Simulation summary

Calculations on a nearest-neighbor Zn$_\text{Ga}$–Cd$_\text{Ga}$ pair in zinc-blende gallium phosphide (charge -1, spin 1/2, about Cs symmetry, nucleus: P with 4 Ga at 2.35 to 2.37 Å, 3.73 Å from the atom with the most spin, mean of 2 alike) with DD-PBE0 on HSE06 geometries yield a site spin magnetisation (Voronoi-cell integration) of 0.026 electrons.